Simulation summary

DFT-r2SCAN gives interstitial O near the interface of SiO2 on the polar faces of GaN (3.0 Å into the GaN from interface 1, the Ga face, (0001), of GaN against SiO2, bonded to 4 Ga at charge +2, bonded to 3 Ga + 1 N at charge 0) (remark: one site in one model; shallow levels aren't counted; includes a wider rearrangement of the stack; the defect moves or rebonds away from this site) a stable charge state at the VBM of GaN of 2 e and a stable charge state for the Fermi level at the GaN conduction band minimum of 0.00 e.